* In2GaAlSe6 in C2/c, (001) slab, 5.3 Å thick: GGA-PBEsol CBM depth below vacuum 4.20 eV
* Ag2TiTe3 in Cmc21: GGA-PBEsol formation enthalpy -0.20 eV/atom
* HfZn3Al3 in R-3m: HSEsol c33 160.3 GPa, c44 44.26 GPa, Voigt-Reuss-Hill Poisson ratio ν_VRH 0.235, longitudinal sound velocity vl (polycrystalline) 5.219 km/s, speed of sound (shear waves, polycrystal) 3.071 km/s, Debye characteristic temperature from elastic data 388.0 K
* blue gold (AuIn2): PBEsol+SOC average DOS within approximately ±0.4 eV of the Fermi level 0.346 states/eV per atom